Sr2HfO4 (space group Pbam)
functional: r2SCAN meta-GGA
calculated bandgap energy: 3.96 eV